Simulation summary

| Compound | Space group | Case | Method | Remark | Result |
|---|---|---|---|---|---|
| monoclinic BaSbAs | P2$_1$/m | uniaxially strained by -0.5% along [001] | OFR2 | doubtful | density of states N(E) averaged over approximately E$_F$ ± 0.2 eV 0.317 states/eV per atom |
| tetragonal Rb$_2$NaZnF$_6$ | I4/mmm | constrained to the K$_2$NaZnF$_6$ lattice | r²SCAN | - | density of states N(E) averaged over approximately E$_F$ ± 0.2 eV 0.842 states/eV per atom; Hill-averaged shear modulus G$_H$ 28.71 GPa; Young's modulus (Voigt–Reuss–Hill average) 74.96 GPa; Poisson's ratio (Voigt–Reuss–Hill average) 0.306; polycrystalline P-wave velocity 4.822 km s⁻¹; transverse elastic wave velocity in the polycrystal 2.551 km s⁻¹ |
| monoclinic NiAgCu$_2$ | P2/m | ε$_{biax}$ = +2% in the (100) plane, all other strains zero | SOGGA | - | density of states N(E) averaged over approximately E$_F$ ± 0.2 eV 0.528 states/eV per atom; average Fermi velocity 4.941 10⁵ m/s; strain-induced change in total energy 10.82 meV/atom; average in-plane normal stress (+ tensile, − compressive) 6.968 GPa |
| orthorhombic Sr$_2$Au$_2$Bi | Immm | - | PBEsol | - | density of states N(E) averaged over approximately E$_F$ ± 0.2 eV 0.434 states/eV per atom |
| rhombohedral Mg$_2$La$_2$Pt$_3$ | R$\bar{3}$m | - | PBEsol | - | density of states N(E) averaged over approximately E$_F$ ± 0.2 eV 0.539 states/eV per atom |
| monoclinic Zr$_3$Nb$_2$C$_4$ | C2/m | constrained to the Ti$_3$Nb$_2$C$_4$ lattice | PBEsol | - | density of states N(E) averaged over approximately E$_F$ ± 0.2 eV 0.321 states/eV per atom |
| B2 titanium aluminide | - | - | PBEsol+SOC | - | density of states N(E) averaged over approximately E$_F$ ± 0.2 eV 1.166 states/eV per atom |
| CaPdAlGe | R3m | - | vdW-DF2 | - | density of states N(E) averaged over approximately E$_F$ ± 0.2 eV 0.569 states/eV per atom; average Fermi velocity 4.719 10⁵ m/s |